DFT results

With RPA@r2SCAN, we obtain for BCaPt3 (space group #99) a ΔEf of -0.68 eV per atom. Calculations on FeSeTe (space group #10) with PBEsol yield a ΔEf of -0.31 eV per atom. Calculations on Cu2TaW3 (space group #65) with r2SCAN+rVV10 yield a ΔEf of 0.23 eV per atom. With TPSS, we obtain for CuS2Sr (space group #123) (remark: doubtful: it includes the strain energy of another functional's geometry) a ΔEf of -1.08 eV per atom. Calculations on CsF6LaZn (space group #149) with PET-MAD-S 1.6+D3(BJ) (machine-learned potential) yield a ΔEf of -3.43 eV per atom. Calculations on Ag4Nb (space group #12) with PET-OMat-S (machine-learned potential) yield a ΔEf of 0.28 eV per atom. Calculations on CaO3W (space group #14) with SCAN+rVV10 (remark: doubtful: it includes the strain energy of another functional's geometry) yield a ΔEf of -2.38 eV per atom. Calculations on Al2FePt (space group #123) with r2SCAN yield a ΔEf of -0.64 eV per atom. Calculations on Sb4SiSe8 (space group F-43m) with HSE06 (remark: doubtful: it includes the strain energy of another functional's geometry) yield a ΔEf of -0.29 eV per atom. With MS1, we obtain for C2Cr2N3Zr3 (space group #107) (remark: doubtful: it includes the strain energy of another functional's geometry) a ΔEf of -0.92 eV per atom. With r2SCAN, we obtain for InNb2O6 (space group #12) a ΔEf of -2.56 eV per atom. Calculations on AlBaLaO4 (space group #107) with SCAN+rVV10 yield a ΔEf of -3.49 eV per atom. Calculations on FeHf2Pb (space group #63) with MACE-MPA-0 (machine-learned potential) yield a ΔEf of -0.03 eV per atom. Calculations on Mg2AgGaSeS3 (space group Cm) with SevenNet-0 (machine-learned potential) yield a ΔEf of -0.93 eV per atom. With MACE-MPA-0 (machine-learned potential), we obtain for CoPdNi3 (space group Imm2) a ΔEf of 0.04 eV per atom. Calculations on Mg6GaAl (space group P4/mmm) with PBEsol+D3(BJ) (remark: doubtful: it includes the strain energy of another functional's geometry) yield a ΔEf of -0.04 eV per atom. Calculations on N6VW5 (space group #156) with PBEsol yield a ΔEf of -0.34 eV per atom. With PET-OMat-S (machine-learned potential), we obtain for Mg3CdHf4Pt6 (space group Pm) a ΔEf of -0.83 eV per atom. With HSE06, we obtain for Mg2CuAlSe4 (space group I-42m) a ΔEf of -1.11 eV per atom. Calculations on MgGa2S4 (space group R3m) with SevenNet-0 (machine-learned potential) yield a ΔEf of -0.80 eV per atom. Calculations on InNSn2 (space group #160) with PET-OMAD-S (machine-learned potential) yield a ΔEf of 0.22 eV per atom. With PET-OMat-S (machine-learned potential), we obtain for Ge3SiWZr (space group #5) a ΔEf of -0.24 eV per atom. With SCAN, we obtain for IrSnTe4 (space group #10) (remark: doubtful: it includes the strain energy of another functional's geometry) a ΔEf of -0.25 eV per atom. Calculations on CdCo6Cu2Si3 (space group #65) with PBEsol yield a ΔEf of -0.27 eV per atom. With r2SCAN+rVV10, we obtain for Rh5Ni (space group Cmmm) a ΔEf of 0.05 eV per atom. Calculations on Hg4STe3 (space group #156) with PET-OMat-S (machine-learned potential) yield a ΔEf of -0.12 eV per atom. With SevenNet-l3i5 (machine-learned potential), we obtain for GaMn4Zn (space group #65) a ΔEf of -0.04 eV per atom. With r2SCAN, we obtain for Au2CdZn (space group #123) (started as P4/mmm) a ΔEf of -0.22 eV per atom. With LAK, we obtain for AlAsGaSb (space group #10) (remark: doubtful: it includes the strain energy of another functional's geometry) a ΔEf of -0.16 eV per atom. With PET-OMat-S (machine-learned potential), we obtain for Cu2GaLa (space group #194) a ΔEf of -0.35 eV per atom. With HSE06, we obtain for Co4Ga3Pb (space group R-3m) a ΔEf of 0.26 eV per atom. Calculations on AgAl5Ti4 (space group #123) with HSE06 (remark: doubtful: it includes the strain energy of another functional's geometry) yield a ΔEf of -0.40 eV per atom.